With HSE06, we obtain for a V_O–N pair near the Al2O3/Al0.25Ga0.75N(0001) heterointerface (0.8 Å into amorphous Al2O3 from interface 1 (Ga face, (0001), of Al0.25Ga0.75N)) (remark: one site in one model; a nearby site is lower; a lower state of another sort isn't counted; a lower structure may be missing; not checked against measurements) a final-minus-initial energy of the passivation reaction, exchanging atoms with molecular N2, at E_F = E_v + E_g/2 of Al0.25Ga0.75N of 0.86 eV and a defect passivation reaction energy from NH3 evolving 3/2 H2, exothermic negative, E_F at midgap of Al0.25Ga0.75N of 1.97 eV. With HISS, we obtain for O vacancy with added N near the amorphous Al2O3/amorphous InGaZnO4 interface (in the amorphous InGaZnO4, 0.7 Å away from interface 2) (remark: one site in one model; a lower structure may be missing; the passivant doesn't stay bonded at the defect; includes a wider rearrangement of the stack; an unsure charge correction; its depth differs with its charge; not checked against measurements) a defect passivation energy, N2 molecule reference, mid-gap Fermi level of amorphous InGaZnO4 (negative = energy released) of 1.24 eV and a passivation energy relative to NH3 less 3/2 H2, E_F at midgap of amorphous InGaZnO4 (negative if exothermic) of 2.47 eV. With HSE06, we obtain for the oxygen vacancy with an added nitrogen atom near the interface of amorphous Al2O3 deposited on β-Ga2O3(-201) (1.1 Å into β-Ga2O3 from interface 1) (remark: one site in one model; not checked against measurements) a passivation reaction energy (negative if exothermic) exchanging atoms with N2 molecules (Fermi level at mid-gap of β-Ga2O3) of 0.88 eV and a passivation reaction energy (negative if exothermic) from NH3, releasing 3/2 H2 (Fermi level at mid-gap of β-Ga2O3) of 1.99 eV.